Simulation summary

transition-state theory on r2SCAN+rVV10 predicts that the reaction Si-Si + NH3 → Si-NH2 + H-Si of one molecule with one Si-Si bond in a-Si:H with 10 at.% H (H12Si108 model) (selected typical bond: 2.33 Å, target Si coordination: 4 Si, leaving Si coordination: 4 Si, angles to the bond at the leaving atom: 98°, 99°, 102°) (remark: not checked against measurements; a learned potential made the glass; other bonds change too; some cells of the glass have a lower form; may be several orders of magnitude too high; no tunnelling or back reaction) has a log10 of the rate per bond in s⁻¹ (in equilibrium with the gas at 1 bar, 25 °C) of -74.2. transition-state theory on r2SCAN+rVV10 gives the reaction Hf-N + NH3 → Hf-NH2 + H-N of one molecule with one Hf-N bond in amorphous phase of Hf2Si2O5N2 (at one Hf–N bond taken as typical, 2 Å long and at 100° and 139° to the leaving atom's other bonds, attacked Hf coordinated to 5 O and 1 N, leaving N to 2 Si and 1 Hf) (remark: not checked against measurements; a learned potential made the glass; other bonds change too; the search is unsure in glasses with a metal; the attacked bond doesn't fully break; a higher saddle may lie on the way; no tunnelling or back reaction) a log10 of the rate per bond in s⁻¹ (in equilibrium with the gas at 1 bar, 400 °C) of -8.6 and a log10 of the rate per bond in s⁻¹ (in equilibrium with the gas at 1 bar, 900 °C) of -3.1.